Computed values

ilmenite-type magnesium metagermanate (#148), Te at the Mg position, 1-in-8 replacement by r2SCAN => substitution energy 9.5 eV
Pt6Ag5(100) surface (#12), t_film = 14.7 Å by vdW-DF-C09 => computed band gap 0.0 eV
Sc3HfC2S2 (P3m1), (11-20) surface, 6.8 Å film by r2SCAN => density of states within about 0.2 eV of the Fermi level 0.311 states/eV per atom
Ti6In2N (P-3m1), (10-10) surface, 5.1 Å film by r²SCAN+D3(BJ)-ATM => density of states within about 0.2 eV of the Fermi level 1.557 states/eV per atom
Si6Ge5Sn (#115), Sb at the Ge position (site 3 of 3), 1-in-20 replacement by HSE06 => substitution energy 1.1 eV
CdGe2O5(010) surface (#2), t_film = 9.9 Å by MACE-MPA-0 (machine-learned potential) (remark: doubtful) => surface energy 0.9 J/m2
GaAl2PSb2 (#44) by HSE06 => computed smallest direct gap 1.269 eV
LaCuIrGe2 (#119), Co at the Ir position, 1-in-5 replacement by AM05 => density of states within about 0.4 eV of the Fermi level 0.664 states/eV per atom, spin polarisation near the Fermi level -7.90 %, net spin moment of the cell 1.377 μB, largest spin moment on one atom 1.028 μB
Cs2CoS2F (#164), neutral F interstitial, 24-atom host supercell by PBEsol => computed widest gap near the Fermi level 0.712 eV, computed gap between filled and empty levels 0.000 eV
Hf5TiC6 (#123) by r2SCAN => lattice constant a 3.254 Å, lattice constant c 13.76 Å
Ba2YSnO6 (Fm-3m) by HSE06 => density of states within about 0.4 eV of the Fermi level 0.617 states/eV per atom, shear modulus (Hill average) 62.10 GPa, Young's modulus (Hill average) 161.0 GPa, elastic constant C11 250.1 GPa, elastic constant C12 72.25 GPa, elastic constant C44 48.67 GPa
pyrite-type SiN2 by r2SCAN => median energy of the optical transitions 11.26 eV
CuPSe (#62) by WC (remark: doubtful: it includes the strain energy of another functional's geometry) => energy of formation -0.1 eV/atom
AgBC4N4 (silver tetracyanoborate) (#215), Se at the N position, 1-in-16 replacement by r2SCAN => net spin moment of the cell 1 μB, largest spin moment on one atom 0.406 μB
B1 indium(III) nitride, Zn at the In position, 1-in-16 replacement by PBEsol => density of states within about 0.4 eV of the Fermi level 0.316 states/eV per atom
Ba8AuIn2(001) surface (#12), t_film = 7.6 Å by r2SCAN => mean distance to the nearest neighbour 3.352 Å, distance between the film's outermost nuclei 6.064 Å, shortest distance between two atoms 3.096 Å
tetragonal double perovskite strontium zinc tungstate, K at the Sr position, 1-in-6 replacement by HSE06 => computed gap between filled and empty levels 0.000 eV, largest spin moment on one atom 0.101 μB
Sr4Cu3Ga (#25) by r2SCAN => lattice constant a 4.441 Å, lattice constant b 4.589 Å, lattice constant c 11.37 Å
double perovskite Ba2EuSbO6, Cs at the Ba position, 1-in-8 replacement by PBEsol => density of states within about 0.4 eV of the Fermi level 0.607 states/eV per atom, spin polarisation near the Fermi level 98.90 %, net spin moment of the cell 23 μB, largest spin moment on one atom 5.897 μB
Rh5Cu(110) surface (#12), t_film = 6.8 Å by HSE06 => computed band gap 0.0 eV
Mg2Cd2Se3Te(11-20) surface (#160), t_film = 8.7 Å by HSE06 => mean distance to the nearest neighbour 2.584 Å, distance between the film's outermost nuclei 7.579 Å, shortest distance between two atoms 2.515 Å
TaCu4Zn5 (#123), neutral Cu-on-Ta antisite, 40-atom simulation cell, with respect to the elemental phases by r²SCAN+SOC (remark: doubtful: it includes the strain energy of another functional's geometry) => defect formation energy 0.7 eV
ilmenite-type ZnGeO3 (R-3) by PBEsol => computed band gap 2.4 eV
SrGeN2 (#14), neutral Ge interstitial, 32-atom simulation cell, with respect to the elemental phases by WC (remark: doubtful: it includes the strain energy of another functional's geometry) => defect formation energy 3.8 eV